First-principles data

HSE06 predicts that Cs2NaEuBr6 (Fm-3m) has a computed smallest valence-to-conduction band separation at the same k-point of 1.62 eV.